Calculated properties

amorphous In-Zn-O with In:Zn = 1:2, O atom (neighbours In at 2.05 Å (which has 4 O), In at 2.15 Å (5 O), In at 2.27 Å (5 O); 2.35 Å from the defect) at an O vacancy (charge +2; the missing O was bonded to 2 In and 2 Zn; nearest metals Zn at 2.2 Å, In at 2.5 Å, Zn at 2.6 Å, In at 2.6 Å and Zn at 3.3 Å) / LAK on r2SCAN geometries (remark: such values missed their lab check; a learned potential made the glass) / quadrupole coupling C_Q of ¹⁷O: 5.13 MHz / field-gradient asymmetry η: 0.11
amorphous In-Zn-O with In:Zn = 2:1, O atom (bonded to 2 In and 2 Zn; 3.78 Å from the defect) at interstitial H (charge +1; as a hydroxyl; nearest metals In at 2.6 Å, In at 2.6 Å, In at 2.7 Å, Zn at 2.8 Å and Zn at 2.9 Å) / r²SCAN (remark: such values missed their lab check; a learned potential made the glass) / quadrupole coupling C_Q of ¹⁷O: 2.96 MHz / field-gradient asymmetry η: 0.65
amorphous In-Ga-O with In:Ga = 2:1, O atom (bonded to 3 In and 1 Ga; 3.72 Å from the defect) at an O vacancy holding one H (charge +1; as H on metal; the missing O was bonded to 4 In; nearest metals In at 2.2 Å, In at 2.2 Å, In at 2.4 Å, In at 2.6 Å and In at 3.6 Å) / HSE06 on r2SCAN geometries (remark: such values missed their lab check; a learned potential made the glass) / quadrupole coupling C_Q of ¹⁷O: -1.40 MHz
amorphous phase of In-Ga-Zn-O with 1:3:6 cation stoichiometry, O atom (bonded to 1 In, 1 Ga and 1 Zn; to 2 In, 1 Ga and 1 Zn without the defect; 1.81 Å from the defect) at an O vacancy holding two H (charge +2; as one H on metal and a hydroxyl; the missing O was bonded to 3 In and 1 Zn; nearest metals In at 2.2 Å, In at 2.4 Å, Zn at 2.5 Å, In at 3.1 Å and In at 3.2 Å) / r²SCAN (remark: such values missed their lab check; a learned potential made the glass) / quadrupole coupling C_Q of ¹⁷O: 3.52 MHz / field-gradient asymmetry η: 0.37
amorphous Ga-Zn oxide (Ga:Zn = 5:1), O atom (bonded to 3 Ga; 2.77 Å from the defect) (the higher in coupling of 2 such) at an O vacancy holding one H (charge +1; as H on metal; the missing O was bonded to 2 Ga and 1 Zn; nearest metals Ga at 2.0 Å, Ga at 2.0 Å, Zn at 2.6 Å, Ga at 3.1 Å and Ga at 3.3 Å) / HSE06 on r2SCAN geometries (remark: such values missed their lab check; a learned potential made the glass) / quadrupole coupling C_Q of ¹⁷O: 6.39 MHz
amorphous In-Zn oxide (In:Zn = 1:3), O atom (bonded to 1 In and 3 Zn; to 1 In and 2 Zn without the defect; 2.77 Å from the defect) at an O vacancy holding one H (charge -1; as H on metal; the missing O was bonded to 1 In and 3 Zn; nearest metals Zn at 1.9 Å, Zn at 2.1 Å, Zn at 2.1 Å, In at 2.2 Å and Zn at 3.1 Å) / r²SCAN (remark: such values missed their lab check; a learned potential made the glass; it may ionize in a larger cell; metals trap two of the electrons, and in HSE06 such forms are almost never as stable as charge +1) / quadrupole coupling C_Q of ¹⁷O: 2.59 MHz / field-gradient asymmetry η: 0.66
amorphous In-Ga-Zn oxide (In:Ga:Zn = 2:1:1), O atom (bonded to 3 In and 1 Ga at 1.89 to 2.62 Å), defect-free, quenched sample 8 / r²SCAN (remark: such values missed their lab check; a learned potential made the glass; the sign means little, as η is near 1) / quadrupole coupling C_Q of ¹⁷O: -3.90 MHz / field-gradient asymmetry η: 0.94
amorphous phase of In-Ga-Zn-O with 3:2:1 cation stoichiometry, O atom (bonded to 1 In, 2 Ga and 1 Zn; 3.29 Å from the defect) at an O vacancy holding one H (charge +1; as H on metal; the missing O was bonded to 2 In, 1 Ga and 1 Zn; nearest metals In at 2.0 Å, In at 2.1 Å, Ga at 2.7 Å, Zn at 2.9 Å and Zn at 3.0 Å) / HSE06 on r2SCAN geometries (remark: such values missed their lab check; a learned potential made the glass) / quadrupole coupling C_Q of ¹⁷O: 1.77 MHz
amorphous Ga-Zn-O with Ga:Zn = 1:1, O atom (bonded to 2 Ga and 1 Zn at 1.85 to 1.97 Å), defect-free, melt-quenched sample 4 / HSE06 on r2SCAN geometries (remark: such values missed their lab check; a learned potential made the glass) / quadrupole coupling C_Q of ¹⁷O: 4.99 MHz
amorphous In-Ga-Zn oxide (In:Ga:Zn = 4:1:1), O atom (bonded to 1 In, 2 Ga and 1 Zn; 3.97 Å from the defect) at interstitial H (charge +1; as a hydroxyl; nearest metals In at 2.5 Å, Zn at 2.5 Å, In at 2.6 Å, In at 2.8 Å and In at 3.0 Å) / LAK on r2SCAN geometries (remark: such values missed their lab check; a learned potential made the glass) / quadrupole coupling C_Q of ¹⁷O: -2.63 MHz
amorphous Ga-Zn-O with Ga:Zn = 2:1, O atom (bonded to 2 Ga and 1 Zn at 1.85 to 2.00 Å) (the higher in coupling of 2 such), defect-free, melt-quenched sample 8 / r²SCAN (remark: such values missed their lab check; a learned potential made the glass) / quadrupole coupling C_Q of ¹⁷O: 5.92 MHz / field-gradient asymmetry η: 0.24
amorphous phase of In-Ga-Zn-O with 2:1:3 cation stoichiometry, O atom (bonded to 1 In, 1 Ga and 1 Zn; 3.20 Å from the defect) at interstitial H (charge -1; as H on metal; nearest metals Ga at 1.6 Å, In at 1.9 Å, Zn at 2.7 Å, Zn at 3.0 Å and Ga at 3.2 Å) / LAK on r2SCAN geometries (remark: such values missed their lab check; a learned potential made the glass; usually not the lowest form at this charge) / quadrupole coupling C_Q of ¹⁷O: 4.28 MHz
amorphous In-Zn-O with In:Zn = 1:1, O atom (bonded to 2 In and 2 Zn at 1.96 to 2.18 Å), defect-free, melt-quenched sample 6 / HSE06 on r2SCAN geometries (remark: such values missed their lab check; a learned potential made the glass) / quadrupole coupling C_Q of ¹⁷O: 2.05 MHz
amorphous In-Ga-O with In:Ga = 1:1, O atom (bonded to 2 In and 1 Ga; 2.88 Å from the defect) at an O vacancy holding two H (charge 0; as two H on metals; the missing O was bonded to 3 Ga; nearest metals Ga at 1.6 Å, Ga at 2.1 Å, Ga at 2.4 Å, In at 3.3 Å and Ga at 3.4 Å) / LAK on r2SCAN geometries (remark: such values missed their lab check; a learned potential made the glass; includes a lasting rearrangement of the glass) / quadrupole coupling C_Q of ¹⁷O: 5.30 MHz
amorphous phase of In-Ga-Zn-O with 3:1:2 cation stoichiometry, O atom (bonded to 4 In; 3.64 Å from the defect) at an O vacancy holding two H (charge +2; as one H on metal and a hydroxyl; the missing O was bonded to 1 In and 2 Zn; nearest metals Zn at 1.9 Å, Zn at 2.0 Å, In at 2.1 Å, In at 3.3 Å and Ga at 3.4 Å) / HSE06 on r2SCAN geometries (remark: such values missed their lab check; a learned potential made the glass) / quadrupole coupling C_Q of ¹⁷O: 3.07 MHz
amorphous Ga-Zn-O with Ga:Zn = 1:2, O atom (bonded to 1 Ga and 3 Zn; 3.29 Å from the defect) at interstitial H (charge +1; as a hydroxyl; nearest metals Zn at 2.5 Å, Zn at 2.5 Å, Zn at 2.5 Å, Zn at 2.8 Å and Zn at 2.8 Å) / HSE06 on r2SCAN geometries (remark: such values missed their lab check; a learned potential made the glass; the sign means little, as η is near 1) / quadrupole coupling C_Q of ¹⁷O: -3.64 MHz
amorphous Ga2O3, O atom (bonded to 3 Ga; 3.77 Å from the defect) at an O vacancy holding two H (charge +2; as one H on metal and a hydroxyl; the missing O was bonded to 3 Ga; nearest metals Ga at 1.8 Å, Ga at 1.8 Å, Ga at 2.3 Å, Ga at 2.9 Å and Ga at 3.3 Å) / LAK on r2SCAN geometries (remark: such values missed their lab check; a learned potential made the glass) / quadrupole coupling C_Q of ¹⁷O: 4.36 MHz
amorphous phase of In-Ga-Zn-O with 1:4:1 cation stoichiometry, O atom (bonded to 3 Ga and 1 Zn at 1.87 to 2.12 Å), defect-free, melt-quenched sample 5 / r²SCAN (remark: such values missed their lab check; a learned potential made the glass) / quadrupole coupling C_Q of ¹⁷O: -3.01 MHz / field-gradient asymmetry η: 0.21
amorphous In-Ga oxide (In:Ga = 1:2), O atom (bonded to 1 In and 3 Ga; 2.87 Å from the defect) at an O vacancy holding one H (charge -1; as H on metal; the missing O was bonded to 1 In and 2 Ga; nearest metals Ga at 1.7 Å, Ga at 1.9 Å, In at 2.2 Å, In at 3.2 Å and Ga at 3.5 Å) / r²SCAN (remark: such values missed their lab check; a learned potential made the glass; the structure isn't a minimum in HSE06; metals trap two of the electrons, and in HSE06 such forms are almost never as stable as charge +1) / quadrupole coupling C_Q of ¹⁷O: -1.27 MHz / field-gradient asymmetry η: 0.50
amorphous phase of In-Ga-Zn-O with 5:1:3 cation stoichiometry, O atom (bonded to 3 In and 1 Zn; 3.69 Å from the defect) at interstitial H (charge +1; as a hydroxyl; nearest metals Ga at 2.3 Å, In at 2.5 Å, Ga at 2.8 Å, In at 2.9 Å and Zn at 3.0 Å) / LAK on r2SCAN geometries (remark: such values missed their lab check; a learned potential made the glass; includes a lasting rearrangement of the glass) / quadrupole coupling C_Q of ¹⁷O: 2.17 MHz
amorphous In-Ga-O with In:Ga = 1:5, O atom (neighbours Ga at 1.83 Å (which has 4 O), Ga at 1.92 Å (5 O), In at 2.14 Å (5 O); 2.6 Å from the defect) at an O vacancy holding one H (charge +1; as H on metal; the missing O was bonded to 1 In and 2 Ga; nearest metals Ga at 2.0 Å, In at 2.1 Å, Ga at 3.0 Å, Ga at 3.1 Å and Ga at 3.6 Å) / LAK on r2SCAN geometries (remark: such values missed their lab check; a learned potential made the glass) / quadrupole coupling C_Q of ¹⁷O: 6.27 MHz / field-gradient asymmetry η: 0.43
amorphous In-Zn-O with In:Zn = 1:5, O atom (bonded to 4 Zn at 1.91 to 2.03 Å), defect-free, melt-quenched sample 3 / HSE06 on r2SCAN geometries (remark: such values missed their lab check; a learned potential made the glass) / quadrupole coupling C_Q of ¹⁷O: -2.69 MHz
amorphous form of In2O3, O atom (bonded to 4 In at 2.15 to 2.28 Å), defect-free, melt-quenched sample 6 / r²SCAN (remark: such values missed their lab check; a learned potential made the glass) / quadrupole coupling C_Q of ¹⁷O: 2.25 MHz / field-gradient asymmetry η: 0.85
low-density non-crystalline InGaZnO4 (mass density 5.53 g/cm³), O atom (bonded to 2 In and 1 Ga; 3.53 Å from the defect) at an O vacancy holding one H (charge -1; as H on metal; the missing O was bonded to 3 In and 1 Zn; nearest metals Zn at 2.1 Å, In at 2.3 Å, In at 2.5 Å, In at 2.5 Å and In at 2.8 Å) / LAK on r2SCAN geometries (remark: such values missed their lab check; a learned potential made the glass; it may ionize in a larger cell; metals trap two of the electrons, and in HSE06 such forms are almost never as stable as charge +1) / quadrupole coupling C_Q of ¹⁷O: 4.44 MHz